First-principles data

When gaseous TiH2Cl2 (name: dichlorodihydridotitanium) is calculated with ωB97M-V//ωB97X-D3(BJ), the contribution of hydrogen 1s atomic orbitals to the molecular orbital that loses an electron on vertical ionization is 55 %, the contribution of titanium 3d atomic orbitals to the molecular orbital that loses an electron on vertical ionization is 40 % and the r.m.s. radius of the orbital that loses an electron on vertical ionisation is 1.4 Å.

When the vacancy–H complex (V_Si–H_i) in alpha-quartz silica (No. 154) (charge 0, spin 1/2, about C1 symmetry, nucleus: Si with 4 O at 1.60 to 1.62 Å, 3.6 Å from the atom with the most spin) is calculated with r2SCAN on HSE06 geometries (remark: the isotropic part lacks core polarization), the isotropic hyperfine constant a(²⁹Si) is -0.10 MHz and the ²⁹Si anisotropic HFCC A_aniso (A∥ = A_iso + 2A_aniso) is -0.30 MHz.

We ran B2GP-PLYP-D3(BJ)//ωB97X-D3(BJ) on gas-phase CN⁺ formation via e⁻ + CH2FCN → CH2F + CN⁺ + 2e⁻ (parent molecule: fluoroacetonitrile) (remark: this method's mean absolute error is over its lab check's limit) and found that its minimum energy thermochemically required for the reaction at 0 K is 19.08 eV.

We ran harmonic transition-state theory on RPBE//rev-vdW-DF2 on transfer of the cyclo-C(CHCH3)CHCHCHCHCH ligand from the Mo adatom of Mo(cyclo-C(CHCH3)CHCHCHCHCH)* to the Mo(321) surface (remark: no saddle, as the path falls straight to the products) and found that its base-10 logarithm of the forward reaction rate constant in s⁻¹ at 200 °C is 8.4, its base-10 logarithm of the forward reaction rate constant in s⁻¹ at 300 °C is 9.2, its base-10 logarithm of the forward reaction rate constant in s⁻¹ at 400 °C is 9.7 and its log10 kb (s⁻¹ per site, unit coverages) at 300 °C is 8.7.

When the reaction IMe → C5H8N2* (in which its C bonds to the surface's N; IMe = 1,3-dimethylimidazol-2-ylidene) on clean TiN (100) facet (lateral cell area: 1.16 nm²) is calculated with optB88-vdW//r2SCAN+rVV10 (remark: r2SCAN+rVV10 missed its lab check on barriers), the activation energy Ea referenced to the adsorbed state is 0.85 eV and the TS energy relative to separated reactants is -0.68 eV.

When a Pt interstitial defect in diamond cubic silicon (No. 227) (charge +1, spin 1/2, about C2h symmetry, nucleus: Si with 4 Si at 2.32 to 2.36 Å, 2.32 Å from the atom with the most spin, mean of 2 alike) is calculated with PBEsol on HSE06 geometries (remark: probably depends on the cell's size), the spin density integrated over the atom's Voronoi cell is 0.008 electrons.

We ran DD-PBE0 on HSE06 geometries on an As atom occupying a Si lattice site in β-silicon nitride (charge -2, spin 1/2, about C1 symmetry, nucleus: Si with 4 N at 1.64 to 1.78 Å, 3.54 Å from the atom with the most spin) (remark: this charge is never the stable one; the isotropic part lacks core polarization) and found that its isotropic hyperfine constant a(²⁹Si) is 3.90 MHz and its ²⁹Si anisotropic HFCC A_aniso (A∥ = A_iso + 2A_aniso) is -1.82 MHz.

When the reactant complex of the gas-phase reaction Al(CH3)3 + cyclo[NHSiH2NHSiH2] → Al(cyclo[NSiH2NHSiH2])(CH3)2 + CH4 (singlet; second reactant: a molecular model of a silazane ring of two Si; surface modeled: silicon nitride) is calculated with ωB97X-D3(BJ) (remark: a structure keeps a stray imaginary mode), the relative entropy at 298 K and 1 bar (vs. separated reactants) is -171.6 J/(mol K).

When an As dangling bond (backed by one Al, one Ga and one In) with added OH near the interface of Al2O3 on As-terminated In0.5Ga0.5As(001) (interface 2: In0.5Ga0.5As(001)/Al2O3, lower In0.5Ga0.5As face, As termination, 0.8 Å into In0.5Ga0.5As) is calculated with HISS (remark: one site in one model; the defect moves or rebonds away from this site; the site was built around H, so may be tight; a lower structure may be missing; the passivant doesn't stay bonded at the defect; not checked against measurements), the binding energy (positive if bound) relative to a free OH radical (Fermi level at mid-gap of In0.5Ga0.5As) is 3.28 eV.

When substitutional S on the Al site at the Σ3 (112)[1-10] symmetric tilt grain boundary of CsCl-type RuAl (substitutional at the most open Al site, one solute per 0.87 nm²) is calculated with r2SCAN meta-GGA (remark: not checked against measurements; the host has moments that may be an artifact), the energy of the segregated solute minus that of the solute on a substitutional site in bulk RuAl is 0.36 eV.

When one Cl2 molecule on free-standing monolayer h-BN with a triangular nine-atom hole (six B and three N) whose 9 rim atoms each carry one H is calculated with HSE06-D3(BJ) on r2SCAN+rVV10 geometries (remark: r2SCAN+rVV10 missed its lab check on the few such cases measured; the gas may also react with the sheet), the physisorption energy (negative if bound) is -0.280 eV.

We ran DFT-LDA on polar orthorhombic (Pca21) Hf0.5Zr0.5O2 with Yb on 6.25% of the cation sites and compensating vacancies on 1.56% of the O sites (stress-free, one quasi-random Hf15Zr15Yb2O63 cell) (remark: not checked against measurements) and found that its unit-cell edge length a is 5.203 Å, its b is 5.009 Å and its c is 5.038 Å.

We ran r2SCAN+rVV10 on an unsupported 6-cation-layer ZrO2 (010) slab cleaved from the monoclinic P21/c phase (2 O replaced by NH on each surface per 27 Å² cell) (remark: not checked against measurements) and found that its average Bader charge per cation in cation layer 1 from each surface, both sides averaged is 2.56 e, its average Bader charge per cation in cation layer 2 from each surface, both sides averaged is 2.63 e and its average Bader charge per cation in cation layer 3 from each surface, both sides averaged is 2.67 e.

We ran ωB97M-V//r2SCAN+rVV10 on the reaction O-H* + TiCl4 → O-TiCl3* + HCl on a-HfO2 with a surface OH coverage of 6.7 per nm² (lateral cell area: 1.19 nm²) (remark: r2SCAN+rVV10 missed its lab check on barriers; includes a surface proton's move; one patch of a glass that a learned potential made; the adsorbed molecule has a nearly broken bond) and found that its activation energy Ea referenced to the adsorbed state is 0.99 eV.

When Sb-doped 4H-SiC (P6₃mc, 1.0×10²¹ cm⁻³, 2.08% of C sites substituted) (neutral dopant in a periodic supercell, hexagonal site with 4 Si neighbors, undoped r2SCAN lattice parameters, 3m site symmetry, without SOC) is calculated with LAK on r2SCAN geometries (remark: not checked against measurements; another form is close in energy, and other methods may prefer it), the number of delocalised electrons contributed per dopant is 1.

We ran HSE06 on r2SCAN geometries on a Ga atom (neighbours O at 1.85, 1.87, 1.93 and 1.96 Å; nearest metal Ga at 2.85 Å; 2.28 Å from the defect) at an O vacancy holding one H (charge 0; as H on metal; the missing O was bonded to 3 Ga; nearest metals Ga at 1.7 Å, Ga at 2.2 Å, Ga at 2.3 Å, Zn at 3.2 Å and Ga at 3.5 Å) in amorphous GaZnO_x (Ga/Zn = 5/1) (remark: a learned potential made the glass; this form is never the stable one in HSE06) and found that its l = 0 component of the spin population in the atom's PAW augmentation sphere is 0.015 electrons, its on-site p spin magnetisation within the PAW radius is 0.024 electrons and its d-orbital spin population in the atom's PAW sphere is 0.013 electrons.